{"compound": "KLiBe₂Sb₂", "space_group": "P3̄m1, trigonal", "method": "GGA-PBEsol", "directionally averaged hole effective mass (harmonic mean) [m₀]": 0.281, "isotropic shear modulus μ (Hill approximation) [GPa]": 24.36, "isotropic Young's modulus in the Voigt–Reuss–Hill (VRH) scheme [GPa]": 60.38, "elastic modulus C11 [GPa]": 110.4, "elastic modulus C12 [GPa]": 20.79}
{"compound": "Ag₂Zn₂In₂Te₃Se₃", "space_group": "P1, triclinic", "method": "r²SCAN", "mean atomic volume [Å³/atom]": 29.1}